bare W(110) vs. amorphous Si3N4 (4.3 nm⁻² NH2, 4.3 nm⁻² NH), initial uptake of MoOF4 with no inhibitor, precursor at 10 Pa | transition-state theory on optB88-vdW//r²SCAN+rVV10 (no better than guessing on published processes) (remark: r2SCAN+rVV10 missed its lab check on sticking probabilities; first steps on ideal surfaces, not a film's selectivity; one patch of a glass that a learned potential made; the slab has a lower form; this approach missed its lab check on selectivity; uptake on W(110) may be too high) | log10 of the W(110)/Si3N4 uptake rate ratio at 250 °C 0.0 | log10 of the W(110)/Si3N4 uptake rate ratio at 400 °C 0.0 | log10 of the W(110)/Si3N4 uptake rate ratio at 550 °C 0.0